Task: estimate the PBEsol on HSE06 geometries result for substitutional S in diamond cubic Si (charge +1, spin 1/2, about Td symmetry, nucleus: Si with 4 Si at 2.36 to 2.37 Å, 5.87 Å from the atom with the most spin, mean of 12 alike) (remark: the isotropic part lacks core polarization).
Answer: ²⁹Si isotropic hyperfine coupling constant -13.5 MHz and silicon-29 dipolar hyperfine coupling constant (A∥ − A_iso)/2 -0.38 MHz